PBE0-D3(BJ)//ωB97X-D3(BJ) run on intermediate species in the vapor-phase ligand exchange of TiI₄ with AlCl₃ producing TiClI₃ and AlCl₂I, singlet, with both the old and the new bonds (remark: not checked against measurements) finished: H_rel (298 K, separated reactants as zero) = -57.1 kJ/mol
r2SCAN with half a core hole run on amorphous InGaZnO_x (In/Ga/Zn molar ratio 3/1/2), O atom (neighbours Ga at 1.85 Å (which has 4 O), In at 2.19 Å (6 O), In at 2.28 Å (6 O), In at 2.36 Å (6 O)), defect-free, quenched sample 3, 1 eV broadening, energy scale calibrated to ZnO's measured peak (remark: not checked against measurements; a learned potential made the glass) finished: oxygen K-edge photoabsorption cross section at peak 1 of 4 = 1.20 Mb, peak absorption cross section at the oxygen K edge (2nd peak out of 4) = 0.83 Mb, photoabsorption cross-section σ at the 3rd of 4 O K-edge peaks = 0.93 Mb, O K-edge absorption cross section at the 4th of 4 peaks = 0.42 Mb
ωB97M-V//ωB97X-D3(BJ) run on gaseous Sc(NCO)3, name: tris(isocyanato)scandium finished: proportion of Sc 3d character in the extra electron's orbital in the optimised anion structure = 56 %, proportion of Sc 4s character in the extra electron's orbital in the optimised anion structure = 28 %, proportion of the added electron's orbital lying outside the occupied shells of the free atoms at the optimized anion geometry = 16 %, r.m.s. radius of the attached electron's orbital in the geometry-optimised anion = 1.6 Å
r2SCAN+rVV10//rev-vdW-DF2 run on orthorhombic RhSi(111) surface [#62], outer planes as cut: Rh/Si/Rh/Si at depths of 0.0/0.8/1.0/1.1 Å, axes: 5.6 × 3.1 × 6.4 Å (remark: not checked against measurements) finished: surface energy γ = 2.23 J/m2
r²SCAN run on (314̄4) twin boundary of WC-structured MoP finished: distance from the centre of the largest interstitial void to the nearest atomic nucleus = 2.20 Å
LAK on r2SCAN geometries run on amorphous InGaZnO_x (In/Ga/Zn molar ratio 2/3/1), Ga atom (neighbours O at 1.81, 1.83 and 1.90 Å; H at 1.59 Å; nearest metal Ga at 3.07 Å; 1.59 Å from the defect) at interstitial H (charge -1; as H on metal; nearest metals Ga at 1.6 Å, In at 2.2 Å, Ga at 3.0 Å, Zn at 3.0 Å and Ga at 3.3 Å) (remark: such values missed their lab check; a learned potential made the glass; usually not the lowest form at this charge; includes a lasting rearrangement of the glass) finished: ⁷¹Ga NMR quadrupolar coupling parameter C_Q = 12.3 MHz, electric field gradient asymmetry parameter = 0.35
DD-r2SCAN run on InGaZnO4 [P2/m], Mg on Zn's site next to interstitial O, with its cations ordered, in its lowest form at each charge (remark: the supercell may bias an open shell's anisotropy; not checked against measurements) finished: strain derivative of the defect formation energy, dE_f/dε, for biaxial tension in the (001) plane, q = +1, E_F at the VBM = -17 meV/%, formation energy strain slope, uniaxial tension ∥ [100], q = +1, E_F − E_VBM = 0 = -15 meV/%
RPBE//rev-vdW-DF2 run on δ-Ni₂Si(100) slab (cell axes b < a < c) with Ni termination and a CN adsorbate layer, 1.05 nm² cell (remark: not checked against measurements) finished: ΔE_f per adsorbate at θ = 6.7 nm⁻² (ref. CH₄(g), NH₃(g), H₂(g)) = 3.11 eV, ΔE_f per adsorbate at θ = 7.6 nm⁻² (ref. CH₄(g), NH₃(g), H₂(g)) = 3.17 eV
ωB97M-V/SMD//B3LYP-D4 run on the aqueous cleavage of the Si-N bond of Si(NH2)3-NHSi(CH3)3 (a cluster model of SiCN) by HF, 3 further explicit waters, etchant at 1 mol/L, associative path (remark: this method missed its lab check) finished: Gibbs free energy change at 25 °C on going from the separated reactants to transition state 4 (breaking of the Si-N bond) = -15.5 kJ/mol, ΔG(separated reactants → product complex) at 25 °C = -75.2 kJ/mol
r2SCAN+rVV10 run on a-Si₃N₄ with an areal density of 4.3 per nm² for NH₂ and 4.3 per nm² for NH, reaction [C2H2N3]* + Mo(CO)6 → [C2H2N3]Mo(CO)5* + CO at a full inhibitor layer of 1,2,4-triazole (bound by triazole + NH2* → C2H2N3* + NH3; 3.4 per nm²), less one molecule per cell,, 1.16 nm² cell (remark: one patch of a glass that a learned potential made; the slab has a lower form) finished: length of the reacting Mo–N bond in the transition-state structure = 2.94 Å, length of the reacting Mo–C bond in the transition-state structure = 2.87 Å
rev-vdW-DF2 run on SiH₃SiH adsorbed on the Si-terminated TiSi(210) surface (b < c < a) (remark: this method missed its lab check) finished: ΔE_f [SiH₄(g)/H₂(g) reference] = -1.25 eV
r²SCAN run on Σ19 (532)[-111] symmetric tilt grain boundary in rock-salt MgO (remark: from thin grains and few k-points, so it can be tenths of an eV off) finished: E_HO − E_VBM(bulk) = 0.37 eV, lowest unoccupied level measured from the bulk CBM = -1.47 eV